First-principles data

| compound | symmetry | method | result |
|---|---|---|---|
| ZrCl | P-3m1 | DFT-LDA | calculated band gap 0.0 eV |
| CdPtF4 | I4/mcm | DFT (r2SCAN) | formation energy -1.8 eV/atom |